crystal  space group  theory  result
rhombohedral NaYO$_{2}$  R$\bar{3}$m  r2SCAN  electron mass (in the ab plane) 0.80 m_e; electron mass (along c) 1.1 m_e
monoclinic GaAl$_{2}$(PO$_{4}$)$_{3}$  C2  r2SCAN  electron mass (at 2° from a) 0.54 m_e; electron mass (along b) 0.62 m_e; electron mass (at 2° from the normal to the ab plane) 0.72 m_e
triclinic C$_{4}$H$_{9}$NO$_{2}$S  P$\bar{1}$  r2SCAN+rVV10  electron mass (at 19° from [011]) 2.1 m_e; electron mass (at 23° from [01−1]) 9.2 m_e; electron mass (at 8° from a) 12 m_e
tetragonal Fr$_{2}$NbBr$_{5}$Cl  I4mm  r2SCAN+rVV10  electron mass (in the ab plane) 3.0 m_e; electron mass (along c) 1.7 m_e
monoclinic CsAsO$_{3}$  P2$_{1}$/c  r2SCAN  electron mass (along b) 0.53 m_e; electron mass (at 27° from [101]) 0.59 m_e; electron mass (at 12° from [10−1]) 0.68 m_e
RbGd2Ag3Te5  Cmcm  r2SCAN+rVV10  electron mass (along a) 0.34 m_e; electron mass (along c) 7.0 m_e; electron mass (along b) 7.5 m_e
trigonal PbSb$_{2}$O$_{6}$  P$\bar{3}$1m  r2SCAN  electron mass (in the ab plane) 0.39 m_e; electron mass (along c) 0.59 m_e
monoclinic CsLiFe$_{2}$Br$_{8}$  C2/m  r2SCAN+U+rVV10  electron mass (at 14° from the normal to the bc plane) 29 m_e; electron mass (along b) 38 m_e; electron mass (at 14° from c) 48 m_e
C12H8Br2FeN4  Pnnm  r2SCAN+rVV10  electron mass (along c) 3.0 m_e
monoclinic Ra$_{2}$GeF$_{8}$  C2/m  r2SCAN  electron mass (at 11° from a) 0.50 m_e; electron mass (along b) 0.51 m_e; electron mass (at 11° from the normal to the ab plane) 0.53 m_e
orthorhombic AgSeF$_{5}$  Pnma  r2SCAN+rVV10  electron mass (along a) 1.2 m_e; electron mass (along b) 1.5 m_e; electron mass (along c) 1.6 m_e
orthorhombic Ca$_{2}$LaCuSe$_{4}$  Cmcm  r2SCAN+rVV10  electron mass (along a) 0.41 m_e; electron mass (along b) 0.52 m_e; electron mass (along c) 0.61 m_e